When a (10-10) slab of Mo3Co3Al2 [R32] (8.0 Å slab) is calculated with HSE12s, the D(E) averaged from about 0.2 eV below to about 0.2 eV above EF is 0.588 states/eV per atom.